Computed values

HSE06 predicts that GeSb12O20 [I23, #197] has a calculated band-gap energy of 3.3 eV.